Computed values

| compound | system | theory | remark | thermodynamic energy threshold E_thr at 0 K [eV] |
|---|---|---|---|---|
| the gas-phase dissociative electron attachment e⁻ + RhCp(OH2) → Rh(OH2)⁻ (as loosely held pieces) + Cp | - | ωB97M-V//ωB97X-D3(BJ) | not checked against measurements | 2.44 |
| loss of Cl⁻ from MoCl4Br on gas-phase electron attachment to leave neutral MoCl3Br | - | ωB97M-V//ωB97X-D3(BJ) | not checked against measurements | -1.90 |
| gas-phase ion-pair formation e⁻ + Si(vinyl)F3 → SiF3⁻ + C2H3⁺ + e⁻ | - | ωB97M-V//ωB97X-D3(BJ) | not checked against measurements | 10.60 |
| gas-phase dissociative ionization e⁻ + GaMe(OH2) → Ga(OH2)⁺ + CH3 + 2 e⁻ | - | PBE0-D3(BJ)//ωB97X-D3(BJ) | not checked against measurements | 7.76 |
| gas-phase dissociative electron attachment e⁻ + MeOH → OCH3 + H⁻ | parent molecule: methanol | ωB97M-V//ωB97X-D3(BJ) | not checked against measurements | 3.58 |
| the gas-phase dissociative electron attachment e⁻ + TiFCl2 → TiCl2 + F⁻ | - | r2SCAN-D4//ωB97X-D3(BJ) | not checked against measurements | 2.97 |
| gas-phase dissociative electron attachment e⁻ + MoCp2(OMe) → MoCp2 + OCH3⁻ | - | PBE0-D3(BJ)//ωB97X-D3(BJ) | not checked against measurements | 1.15 |
| the gas-phase dissociative ionization e⁻ + GeHI → GeI⁺ + H + 2 e⁻ | - | B2GP-PLYP-D3(BJ)//ωB97X-D3(BJ) | not checked against measurements | 9.80 |
| gas-phase ion-pair formation e⁻ + Nb(O)Me3 → Nb(O)Me2⁺ + CH3⁻ + e⁻ | - | r2SCAN-D4//ωB97X-D3(BJ) | not checked against measurements | 10.37 |
| the gas-phase dissociative ionization e⁻ + SiH3(OiPr) → SiH2(OiPr) + H⁺ + 2 e⁻ | - | PBE0-D3(BJ)//ωB97X-D3(BJ) | not checked against measurements | 17.33 |
| Cl⁻ + TiCl2I⁺ ion-pair channel of gas-phase TiCl3I under electron impact | - | B2GP-PLYP-D3(BJ)//ωB97X-D3(BJ) | not checked against measurements | 8.95 |
| the gas-phase dissociative electron attachment e⁻ + TiCl2(NMe2)2 → TiCl(NMe2)2⁻ + Cl | - | PBE0-D3(BJ)//ωB97X-D3(BJ) | not checked against measurements; a ground state's spin is unsure | 3.89 |
| the gas-phase dissociative electron attachment e⁻ + Y(SiH3)Cl2 → Y(SiH3)Cl⁻ + Cl | - | CCSD(T)//ωB97X-D3(BJ) | not checked against measurements | 3.73 |
| the gas-phase dissociative electron attachment e⁻ + HfCpBr2 → HfBr2 + Cp⁻ | - | r2SCAN-D4//ωB97X-D3(BJ) | not checked against measurements | 3.03 |
| loss of Cl⁻ from BCl(OH) on gas-phase electron attachment to leave neutral B(OH) | - | B2GP-PLYP-D3(BJ)//ωB97X-D3(BJ) | not checked against measurements | -0.35 |
| the gas-phase ion-pair formation e⁻ + PdCl → Pd⁺ + Cl⁻ + e⁻ | - | ωB97M-V//ωB97X-D3(BJ) | not checked against measurements | 7.50 |